HSE06 hybrid DFT run on zinc-blende indium monophosphide (space group #216), +4.5% [001]/[110] shear strain finished: average electron effective mass = 0.08 m0; vs measured: unstrained InP (cubic, F-43m): electron mass 0.08 m_e